1. bixbyite scandium oxide, (Mg_Sc–N_O) defect complex, charge 0, C1 symmetry, local vibrational mode: the only one: r2SCAN KE(defect N)/KE(mode) 0.55, fractional contribution to the kinetic energy of the mode from one oxygen atom located 1.56 Å from the defect nitrogen 0.26, fractional contribution to the mode kinetic energy from a Sc neighbour 2.04 Å away from the N of the defect 0.04, vibration angle of the defect's N atom from a ⟨111⟩ direction 2 deg
2. Ga_Hf defect near the interface between amorphous HfO2 and the amorphous InGaZnO4 beneath it, 5.9 Å deep in the a-HfO2 layer measured from interface 2, bonded to 7 O: HISS (remark: one site in one model; involves a charge at which the stack's own anions bond to each other; the same calculation in HSE06 missed its lab check) effective correlation energy U_eff at charge state 0 -1.19 eV
3. interstitial F at the coincidence interface of B20 CoSi(001) with Ru(0001), A = 0.96 nm² per solute, coincidence lattice of 5:15 surface meshes, azimuthal rotation 11.6°, Ru strained by 2.5% and -1.4%: PBEsol (remark: the same calculation in r2SCAN missed its lab check; an idealized interface, with no sites tried inside the Ru; the interface was relaxed in a higher electronic state; the conductor would break within itself first) Rice-Wang strengthening energy per solute atom (positive = strengthening, negative = embrittling), solute remaining on the Ru surface -3.47 eV
4. gaseous IrOF4, name: tetrafluorooxoiridium: binary-encounter-Bethe (BEB) theory on G0W0 levels//ωB97X-D3(BJ) (remark: not checked against measurements) total electron-impact ionization cross section Q_ion(12 eV) 0.00164 Å², total electron-impact ionization cross section Q_ion(15 eV) 0.213 Å², total electron-impact ionization cross section Q_ion(20 eV) 1.68 Å², total electron-impact ionization cross section Q_ion(30 eV) 5.00 Å², total electron-impact ionization cross section Q_ion(50 eV) 8.57 Å², total electron-impact ionization cross section Q_ion(70 eV) 10.1 Å²